* BaSrPdGa (R3m), (11-20) surface, 6.7 Å film: r²SCAN γ<sub>surf</sub> 0.58 J/m²